Simulation summary

V$_{2}$BF$_{10}$ in P1
functional: r²SCAN+U+rVV10
density: 2.90 g/cm³
energy above competing phases: 65 meV/atom

cubic Laves phase Be$_{2}$Ta
functional: r2SCAN
density: 9.59 g/cm³
energy above competing phases: 31 meV/atom
cohesive energy: 5.40 eV/atom
states at Fermi level: 0.41 per eV per atom
measured: density 9.577 g/cm³ (X-ray density)

Li$_{3}$K$_{29}$Si$_{32}$ in R$\bar{3}$
functional: r²SCAN+rVV10
density: 1.75 g/cm³
energy above competing phases: 16 meV/atom
cohesive energy: 3.06 eV/atom

bixbyite In$_{2}$O$_{3}$
functional: r²SCAN+rVV10
density: 7.10 g/cm³
cohesive energy: 4.68 eV/atom
measured: density 7.17 g/cm³ (cubic bixbyite, 298 K), cohesive energy 4.46 eV per atom (heats of formation)

Ca5Al2 in Ibam
functional: r2SCAN
density: 1.89 g/cm³
energy above competing phases: 24 meV/atom
cohesive energy: 2.68 eV/atom
states at Fermi level: 0.34 per eV per atom

Nb$_{9}$Ta$_{3}$Al$_{2}$Sc$_{9}$CoO$_{48}$ in P1
functional: r2SCAN
density: 5.43 g/cm³
energy above competing phases: 24 meV/atom
cohesive energy: 6.93 eV/atom

Ni$_{2}$TiZr$_{2}$ in Pnnm
functional: r2SCAN
density: 6.87 g/cm³
energy above competing phases: 54 meV/atom
cohesive energy: 5.39 eV/atom
states at Fermi level: 0.83 per eV per atom

CaRhGe3 in Pm-3n
functional: r2SCAN
density: 6.54 g/cm³
cohesive energy: 4.40 eV/atom
states at Fermi level: 0.285 per eV per atom

Pd$_{3}$Zr$_{20}$Ge$_{9}$ in P6$_{3}$/mcm
functional: r2SCAN
density: 7.30 g/cm³
energy above competing phases: 43 meV/atom
cohesive energy: 5.79 eV/atom
states at Fermi level: 0.62 per eV per atom

GaCd₃Cu₈GdGe₃Te₄Se₁₂ in Pm, #6
functional: r²SCAN+rVV10
density: 5.94 g/cm³
energy above competing phases: 57 meV/atom
cohesive energy: 3.53 eV/atom

Ni$_{4}$CuPbCa$_{9}$LiSi$_{8}$O$_{32}$ in P1
functional: r2SCAN
density: 3.78 g/cm³
energy above competing phases: 50 meV/atom
cohesive energy: 5.83 eV/atom

GaHgS$_{2}$Cl in Pnnm
functional: r²SCAN+rVV10
density: 5.21 g/cm³
energy above competing phases: 20 meV/atom
cohesive energy: 2.97 eV/atom

BiLi$_{7}$Se$_{2}$ in C2/m
functional: r2SCAN
density: 3.73 g/cm³
energy above competing phases: 45 meV/atom
cohesive energy: 2.90 eV/atom

YCl$_{3}$ in P6$_{3}$/mmc
functional: r²SCAN+D4
density: 2.46 g/cm³
measured: YCl3 (monoclinic, C2/m): density 2.61 g/cm³ (298 K, X-ray density)

cubic Zr$_{2}$C
functional: r2SCAN
density: 6.16 g/cm³
energy above competing phases: -3 meV/atom
cohesive energy: 7.07 eV/atom
states at Fermi level: 0.29 per eV per atom

NbNaN$_{2}$ in P2$_{1}$/c
functional: r2SCAN
density: 4.85 g/cm³
energy above competing phases: -150 meV/atom
cohesive energy: 5.27 eV/atom